1. NiBe$_{2}$O$_{3}$ (Cmc2$_{1}$, orthorhombic): Boltzmann equation in r²SCAN (remark: without scattering by spins) ratio of largest to smallest principal lattice thermal conductivity at 300 K from the phonon Boltzmann equation at the r²SCAN level 1.77, κ$_{lat}$ along the lowest-conductivity axis (T = 300 K, BTE, r²SCAN) 12.83 W/(m·K), Tr(κ$_{L}$)/3 (r2SCAN, T = 300 K) 16.7 W/(m·K)